DFT results

Hg2P3Cl [C2/c], (001) surface, 3.7 Å film by PBEsol → electron affinity 3.4 eV
As2Te3, sheet by optB86b-vdW → electron affinity 4.4 eV
CuYOS(11-20) surface [#160], 9.5 Å thick film by PBEsol → electron affinity 2.5 eV
ordered Mg0.25Zn0.75S(100) surface [#31], 3.8 Å thick film by PBEsol → electron affinity 3.2 eV